First-principles data

HSE06 gives the complex formed by a carbon-on-nitrogen substitution and a carbon-on-nitrogen substitution (CN–CN) in h-BN (at the measured lattice, charge +1, spin 1/2, about C2v symmetry, nucleus: B with 3 N at 1.44 Å, 3.9 Å from the atom with the most spin) (remark: in a test radical the isotropic part was over 25% off the all-electron value) a ¹¹B Fermi contact term A$_{iso}$ of -4.14 MHz and an axial part b of the boron-11 hyperfine tensor (where A∥ = a + 2b) of 0.79 MHz.